crystal	symmetry	system	method	remark	axial ⁴⁷Ti hyperfine coupling b (A∥ = a + 2b) [MHz]
rutile TiO2	P42/mnm	Tc on Ti's site, charge -1, spin 1, about D2h symmetry, nucleus: Ti with 6 O at 1.86 to 2.05 Å, 2.84 Å from the atom with the most spin, mean of 2 alike	r²SCAN on HSE06 geometries	hardly checked against measurements for such a metal; the orbital term is left out, and may be large; in a test radical the isotropic part was over 25% off the all-electron value	0.44
tetragonal TiSrO3	I4/mcm	W atom occupying a Ti lattice site, charge +1, spin 1/2, about C1 symmetry, nucleus: Ti with 6 O at 1.89 to 2.00 Å, 3.92 Å from the atom with the most spin	r²SCAN on HSE06 geometries	hardly checked against measurements for such a metal; some of the distortion may be the host's own; the orbital term is left out, and may be large; in a test radical the isotropic part was over 25% off the all-electron value	1.50
monoclinic HfO2	P21/c	Ti on Hf's site next to Zr on Hf's site, charge +1, spin 1/2, about C1 symmetry, nucleus: Ti with 7 O at 1.88 to 2.24 Å, part of the defect, 2.06 Å from the atom with the most spin	DD-PBE0 on HSE06 geometries	transition-metal guests' couplings missed their lab check; the orbital term is left out, and may be large	-0.28
MgO	-	F atom occupying an O lattice site next to a Ti atom occupying a Mg lattice site, charge +1, spin 1, about C4v symmetry, nucleus: Ti with 5 O at 2.13 to 2.16 Å and 1 F at 2.24 Å, part of the defect and with the most spin	PBEsol on HSE06 geometries	transition-metal guests' couplings missed their lab check; the orbital term is left out, and may be large	-6.95
ZrHfO4	Pc	F atom occupying an O lattice site next to a Ti atom occupying a Hf lattice site, polar orthorhombic phase, Hf and Zr in alternate (001) planes, charge 0, spin 1/2, on the O site with 2 Hf and 1 Zr at a mean 2.11 Å, about C1 symmetry, nucleus: Ti with 6 O at 2.02 to 2.43 Å and 1 F at 2.15 Å, part of the defect and with the most spin	PBEsol on HSE06 geometries	transition-metal guests' couplings missed their lab check; the orbital term is left out, and may be large	15.3